Simulation summary

When ordered Rb0.5K0.5P3 in I422 is calculated with MACE-MPA-0 (machine-learned potential) (remark: without LO-TO splitting), the ω_max(Γ) is 681 cm-1.